Calculated properties

Formula & Symmetry & Case & Functional & Remark & Result \\
\hline
InGaO3 & R-3, rhombohedral & under biaxial strain of +1% in the (0001) plane & GGA-PBEsol & - & harmonic mean of the directional hole effective masses 1.952 m_e; E_strained − E_unstrained 2.410 meV per atom; average in-plane stress (σ_xx + σ_yy)/2 (tensile > 0) 3.660 GPa \\
GeSi2O6 & C2 & +3% shear strain between [100] and [010] & GGA-PBE & doubtful & harmonic mean of the directional hole effective masses 3.468 m_e \\
ordered CdSe0.4Te0.6 & I-4m2, tetragonal & - & r2SCAN+rVV10 & - & harmonic mean of the directional hole effective masses 0.211 m_e \\
Ag3Cl2Br & Immm, orthorhombic & - & SCAN & doubtful & harmonic mean of the directional hole effective masses 0.704 m_e \\
Ge4HfSnO8 & P2/m, monoclinic & - & GGA-PBE & doubtful & harmonic mean of the directional hole effective masses 0.946 m_e \\
In2Ga2P3As & Pm, monoclinic & in the In2Al2P3As lattice & GGA-PBE & - & harmonic mean of the directional hole effective masses 0.122 m_e \\
ordered AlP0.5As0.5 & R3m, rhombohedral & under biaxial strain of -2% in the (0001) plane & GGA-PBE & - & harmonic mean of the directional hole effective masses 0.316 m_e; E_strained − E_unstrained 9.502 meV per atom; average in-plane stress (σ_xx + σ_yy)/2 (tensile > 0) -3.524 GPa \\
HfZrSi2O8 & Pm, monoclinic & - & GGA-PBEsol & doubtful & harmonic mean of the directional hole effective masses 3.033 m_e \\
Li2TaNbO6 & R-3, rhombohedral & at 6 GPa & GGA-PBE & doubtful & harmonic mean of the directional hole effective masses 1.652 m_e \\
PbAl2HfO6 & P4/mmm, tetragonal & - & r²SCAN & doubtful & harmonic mean of the directional hole effective masses 0.480 m_e \\
ScIn2GaO6 & R3, rhombohedral & - & GGA-PBE & doubtful & harmonic mean of the directional hole effective masses 1.918 m_e \\
alpha-NaAlO2 & R-3m & -1.2% biaxial strain in the (0001) plane & GLLB-SC & doubtful & harmonic mean of the directional hole effective masses 1.411 m_e \\